Simulation summary

- Nb2WMo2 [R-3m]: GGA-PBEsol lattice constant a 4.504 Å, lattice constant c 13.79 Å, density 11.54 g/cm³, mean distance to the nearest neighbour 2.734 Å, shortest distance between two atoms 2.722 Å
- trigonal InAl2P3 (indium aluminum phosphide) [P3m1, No. 156], (11-20) slab, 8.0 Å thick layer: GGA-PBE mean distance to the nearest neighbour 2.385 Å, distance between the film's outermost nuclei 6.829 Å, shortest distance between two atoms 2.331 Å
- AlIn3GaP3As2 [Pm]: LDA (remark: doubtful: it includes the strain energy of another functional's geometry) energy of mixing from In4GaP3As2 and Al4GaP3As2 in the R3m structure 5.836 meV/atom
- monoclinic WMoS3Se [Cm, No. 8], sheet, 2 monolayers: PBE+D3(BJ) cleavage energy 0.58 J/m²
- trigonal MoSSe [P-3m1, No. 164], sheet, 1 layer thick: LDA+SOC (remark: doubtful) ionization energy 5.43 eV
- YCI [C2/m], neutral Y vacancy, 24-atom cell: PBE+D3(BJ) density of states within about 0.4 eV of the Fermi level 0.216 states/eV per atom
- monoclinic Bi2Sb2Se3Te3 [Pm, No. 6], sheet, 2 monolayers: LDA (remark: doubtful) electron affinity 5.03 eV
- L10 FePt, (110) slab, 5.7 Å thick layer: GGA-PBEsol (remark: doubtful) spin polarisation near the Fermi level -52.11 %
- rhombohedral BiSbSeTe2 [R3m, No. 160], sheet, 1 layer thick: PBE0@PBE (remark: doubtful) electron affinity 3.67 eV
- trigonal Ge2Sb2S5 [P-3m1, No. 164], sheet, 1 layer thick: LDA calculated smallest direct gap 0.598 eV
- trigonal PbSiC2 [P3m1, No. 156]: HSE calculated band gap 1.45 eV
- ScVAl2 [Pmmm], (110) surface, 4.6 Å film: MACE-MPA-0 (machine-learned potential) surface energy 1.17 J/m²
- tetragonal Li2GaPTe [P4/mmm, No. 123], (110) slab, 7.7 Å thick layer: GGA-PBEsol work function 4.56 eV
- ferroelectric LiNbO3 [R3c]: LDA calculated band gap 3.38 eV; vs observed: optical gap = 3.9 eV (single crystal, 298 K, approximate, absorption edge near 320 nm, undoped, unreduced)
- epsilon-In2S3, indium-site mercury, 1 out of 12: GGA-PBEsol substitution energy 2.34 eV
- monoclinic SnSiS2Se2 [Pm, No. 6], sheet, 2 monolayers: PET-OMat-S+D3(BJ) (machine-learned potential) cleavage energy 0.33 J/m²
- MnP-type RuP, (100) slab, 5.5 Å thick layer: GGA-PBE work function 4.82 eV
- GaAlB2N4 [P3m1], (11-20) surface, 4.3 Å film: PET-MAD-S 1.6 (machine-learned potential) surface energy 1.30 J/m²
- diamond-cubic Ge [Fd-3m], (111) surface, 10.0 Å film, hydrogen-capped: HSE03 electron affinity 3.91 eV
- orthorhombic W2SSe3 [Pmc2_1, No. 26], sheet, 1 layer thick: HSE06@PBE calculated band gap 2.13 eV
- trigonal MgHg2S3 (magnesium mercury sulfide) [P3m1, No. 156], (11-20) slab, 8.2 Å thick layer: r²SCAN electron affinity 4.43 eV
- tetragonal WGe2 (tungsten germanide) [I4/mmm, No. 139], (110) slab, 4.7 Å thick layer: GGA-PBE density of states within about 0.2 eV of the Fermi level 0.926 states/eV per atom
- rhombohedral Li2NbBiO6 (lithium niobium bismuth oxide) [R3, No. 146]: GGA-PBE lattice constant a 5.404 Å, lattice constant c 14.60 Å
- TiCd [P4/nmm]: GGA-PBEsol lattice constant a 2.860 Å, lattice constant c 8.915 Å, density 7.301 g/cm³, mean distance to the nearest neighbour 2.835 Å, shortest distance between two atoms 2.810 Å; vs observed: a = 2.904 Å (TiCu type (B11))